r2SCAN+U run on orthorhombic LaMnGaO₅ (lanthanum manganese gallium oxide) [Pbam] finished: heat of formation = -2.6 eV per atom
r²SCAN run on monoclinic RhV₂Se₄ (rhodium vanadium selenide) [C2/m] finished: crystal density = 6.60 g/cm3, energy relative to the most stable decomposition products = 42 meV/atom, E_coh per atom = 4.38 eV per atom, DOS at EF = 0.44 per eV per atom
r²SCAN run on ZrTa2C [P4/nmm] finished: heat of formation = -0.5 eV per atom
the bands' velocities (r2SCAN, with PBEsol's spin-orbit correction) run on anti-CdI2-type Ta₂C finished: plasma frequency (r2SCAN, with any SOC correction) = 2.73 eV
r²SCAN run on A15 IrV₃(210) slab finished: γ_surf = 3.2 J m⁻²
r2SCAN+rVV10 run on Ba2Zn2Sb2O [P63/mmc] finished: volume per atom = 26 Å³/atom
Boltzmann equation in r2SCAN, with Sr's mass set to 24.3 run on tetragonal SrZn₂BeO₄ (strontium zinc beryllium oxide) [I4̄2m], temperature: 300, grain: 20, mass of: Sr, mass: 24.3 finished: direction-averaged κL (20 nm grains, 300 K, r²SCAN phonon BTE, one element's mass changed) = 3.61 W/m-K
Boltzmann equation in the hybrid HSE06 run on Y2Te3 [Fddd], temperature: 300 finished: mean phonon thermal conductivity at 300 K from Boltzmann transport with the HSE06 hybrid functional = 2.50 W/m-K, smallest principal value of the HSE06 BTE lattice thermal conductivity tensor at 300 K = 2.42 W/m-K, lattice thermal conductivity anisotropy ratio κ_max/κ_min at 300 K (BTE, HSE06) = 1.09, mean ratio of phonon linewidth to phonon frequency at 300 K from the Boltzmann equation with HSE06 force constants = 1.15 %, off-diagonal share of the lattice thermal conductivity at 300 K in an HSE06 BTE calculation = 6.83 %
phonons at Γ and the response to a field (r2SCAN) run on trigonal Cd₂SeS [P3m1] finished: static relative permittivity supplied to AMSET = 9.4, effective PO phonon energy ħω_PO = 30 meV
r2SCAN+rVV10 run on orthorhombic Ba₃CeSe₇ (barium cerium selenide) [Imm2] finished: κL along a at 300 K (BTE, r2SCAN) = 1.65 W/m-K, κL along b at 300 K (r2SCAN, phonon BTE) = 1.30 W/m-K, lattice thermal conductivity along [001] at 300 K obtained by solving the BTE with r2SCAN force constants = 1.13 W/m-K, phonon MFP at 50% of cumulative κL at 300 K from the Boltzmann transport equation with r2SCAN = 20.8 nm, isotope-pure κph at T = 300 K, averaged over directions (BTE, r2SCAN) = 1.37 W/m-K, four-phonon scattering fraction for heat-carrying modes at 300 K from the Boltzmann transport equation with r2SCAN = 7.7 %
r2SCAN+rVV10 run on orthorhombic Ga₂AlN₃ (gallium aluminum nitride) [Cmc2₁] finished: crystal density = 5.24 g/cm3, energy relative to the most stable decomposition products = 1 meV/atom, E_coh per atom = 5.05 eV per atom
Meep, on r2SCAN+U with the gap of HSE06 run on orthorhombic VCrO₄, gap: HSE06, wavelength: 193, period: 100, width: 30, height: 300 finished: wire grid polarizer transmission (193 nm) = 6 %
r²SCAN run on monoclinic Pd-Au compound PdAu₂ [C2/m] finished: crystal density = 16.59 g/cm3, energy relative to the most stable decomposition products = 6 meV/atom, DOS at EF = 0.32 per eV per atom
MPB, on r2SCAN with the gap of HSE06 run on orthorhombic Ag₂WO₄ (silver tungsten oxide) [Pnnm] finished: lower wavelength bound of a waveguide's anomalous-dispersion regime = 698 nm
Boltzmann equation in the hybrid HSE06, with Ca's mass set to 6.9 run on rhombohedral CaVO₂ (calcium vanadium oxide) [R3̄m], temperature: 300, mass of: Ca, mass: 6.9 (remark: without scattering by spins) finished: lattice thermal conductivity along the b axis at 300 K from the Boltzmann transport equation in HSE06 with the atomic mass of one element changed = 29.65 W/m-K, κph parallel to c at 300 K from the Peierls–Boltzmann equation at the HSE06 level, with one element assigned a different mass = 24.15 W/m-K
r²SCAN run on Ti4AgCdC2 [P-6m2] finished: heat of formation = -0.6 eV per atom